{"compound": "Zn2Mg10La", "space_group": "Fmmm", "method": "DFT-r2SCAN", "ΔHf [eV/atom]": -0.11}
{"compound": "HfBaSb2", "space_group": "R-3m", "method": "r2SCAN+rVV10", "density of states at the Fermi energy including spin-orbit interaction [per eV per atom]": 0.18}
{"compound": "SrFe2O(BO3)2", "space_group": "R32", "method": "r2SCAN+U shifted to the HSE06 gap", "ordinary-ray index of refraction at a wavelength of 589 nm": 1.68, "refractive index n in the crystallographic c direction at λ = 589 nm": 1.77}
{"compound": "SnPbPoSe", "space_group": "R3m", "system": "119Sn nuclear gamma resonance (NGR) spectrum", "method": "r2SCAN+rVV10", "tin isomer shift referenced to SnO2 or CaSnO3 [mm/s]": 3.58, "Sn Mössbauer ΔEQ [mm/s]": 0.05, "electric field gradient Vzz at Sn [×10²¹ V/m²]": -0.65, "electric field gradient asymmetry η at the tin nucleus": 0.00}